Formula	System	Theory	Remark	Result
Zr diffusion along the coincidence interface of Cu(111) with Al-terminated α-Al2O3(0001)	matched at 13:4 surface cells, rotated by 13.9°, Al2O3 strained by -4.2% and -4.2%	DFT-PBEsol	the same calculation in r2SCAN missed its lab check; an idealized interface; the cell's two interfaces act on each other across the thin layer	relative energy of substitutional Zr, referenced to the most stable Zr state there 0.43 eV; ΔE(Zr_Cu–V_Cu) vs. the lowest-energy Zr configuration there 0.00 eV
Zr diffusion along the Rh(111)/Ti-terminated TiN(111) coincidence interface	16:13 lattice match, 13.9° rotation, strains of -0.4% and -0.4% in TiN	DFT-PBEsol	the same calculation in r2SCAN missed its lab check; an idealized interface	relative energy of substitutional Zr, referenced to the most stable Zr state there 0.00 eV